{"compound": "I2 Sn1", "space_group": "P3m1, No. 156", "method": "evGW0@r2SCAN", "computed band gap [eV]": 2.81, "measured": "I2 Sn1 (C2/m): band gap = 2.4 eV"}